[DFT-LDA] hexagonal YH3O3 (#176), (0001) face, 8.7 Å thick layer: E_vac − E_CBM = 1.74 eV
[HSE06 hybrid DFT] Ge2STe (P21/m), (100) surface, 5.8 Å film (remark: doubtful: the cell's symmetry or starting geometry may have kept it from a lower structure): E_vac − E_CBM = 3.20 eV
[GGA-PBEsol] ordered Ga0.5Al0.5N (#29), (100) face, 8.2 Å thick layer: E_vac − E_CBM = 3.60 eV
[GGA-PBEsol] gallium phosphide (#166), (0001) face, 6.4 Å thick layer: E_vac − E_CBM = 3.01 eV; vs measured: GaP (F-43m): electron affinity 4 eV (300 K)
[HSE06+D3(BJ)] V2Pt3S3Se7 (#8), nanosheet, 2-layer-thick film (remark: doubtful): E_vac − E_CBM = 4.96 eV
[DFT-LDA] cadmium sulfide (#160), (11-20) face, 6.2 Å thick layer: E_vac − E_CBM = 4.44 eV; vs measured: CdS (P63mc): electron affinity 4.5 eV
[r2SCAN meta-GGA] SrZn2F6 (#162), (11-20) face, 8.0 Å thick layer: E_vac − E_CBM = 2.96 eV
[GGA-PBEsol] brannerite (UTi2O6), (110) face, 3.4 Å thick layer: E_vac − E_CBM = 3.88 eV
[GGA-PBEsol] LaAuAsH (P3m1), (11-20) surface, 10.8 Å film: E_vac − E_CBM = 4.07 eV
[GGA-PBEsol] TaMoReS6, point defect Mo_S (q = 0) (next to 1 Re and 2 Ta) in a sheet, supercell size: 27 atoms (remark: doubtful): E_vac − E_CBM = 4.51 eV
[DFT-LDA] Cs5CuSb2 (#166), (11-20) face, 9.5 Å thick layer: E_vac − E_CBM = 2.40 eV
[GGA-PBEsol] BaRhTeO6 (#149), (11-20) face, 5.2 Å thick layer: E_vac − E_CBM = 5.29 eV
[HSE06 hybrid DFT] Cd4HgSeTe4 (Cm), (010) surface, 6.8 Å film: E_vac − E_CBM = 3.70 eV
[r²SCAN+SOC] ThTlTe2Br (#11), (001) face, 9.1 Å thick layer: E_vac − E_CBM = 3.92 eV
[GGA-PBEsol] MgIn2Se4 (I-42m), (101) surface, 5.2 Å film: E_vac − E_CBM = 4.69 eV
[AM05] Sr3SeTe2 (#71), (100) face, 9.1 Å thick layer: E_vac − E_CBM = 1.81 eV